Simulation summary

tetragonal BIn2P3 (I-4m2); PET-OMAD-S (machine-learned potential); lowest optical phonon at the zone centre (negative if imaginary) 53.61 cm⁻¹; mean lattice thermal conductivity at 300 K 14.00 W/(m K); lattice thermal conductivity across the c axis at 300 K 16.19 W/(m K); mean lattice thermal conductivity at 300 K with a single isotope of each element 14.09 W/(m K)
tetragonal lead titanate (P4mm), biaxially strained by -1% in the (110) plane; DFT-r2SCAN; lowest optical phonon at the zone centre (negative if imaginary) 97.43 cm⁻¹; mean lattice thermal conductivity at 300 K 5.954 W/(m K); lattice thermal conductivity across the c axis at 300 K 6.773 W/(m K); lattice thermal conductivity along the c axis at 300 K 4.315 W/(m K); mean lattice thermal conductivity at 300 K with a single isotope of each element 5.968 W/(m K); vs measured: unstrained PbTiO3 (P4mm): thermal conductivity = 2 W/(m K) (single crystal)
CoGeN2 (P63/mmc); vdW-DF2; lowest optical phonon at the zone centre (negative if imaginary) 52.12 cm⁻¹
monoclinic AgBTe2 (C2/m); DFT-r2SCAN; lowest optical phonon at the zone centre (negative if imaginary) 51.35 cm⁻¹
tetragonal CuGeHfSi (P4/nmm); DFT-PBEsol; lowest optical phonon at the zone centre (negative if imaginary) 101.1 cm⁻¹; resistivity from phonons at 300 K (in the basal plane) 16.42 μΩ cm; resistivity from phonons at 300 K (along c) 27.89 μΩ cm; electron-phonon coupling constant λ 0.415; electrons' mean free path at 300 K 7.831 nm
monoclinic BaMgO6SrTe (Cm); SevenNet-0 (machine-learned potential); lowest optical phonon at the zone centre (negative if imaginary) 13.92 cm⁻¹
RbInO2 (R-3m); DFT (LDA); lowest optical phonon at the zone centre (negative if imaginary) 90.22 cm⁻¹
tetragonal PPd5Ti (P4/mmm); DFT-HSE06; lowest optical phonon at the zone centre (negative if imaginary) 95.31 cm⁻¹